We ran DFT-PBEsol on ordered Al0.5Ga0.5F3 (No. 148) (remark: doubtful: it includes the strain energy of another functional's geometry) and found that its excess enthalpy over a mechanical mixture of R-3c GaF3 and R-3c AlF3 is 5.426 meV per atom.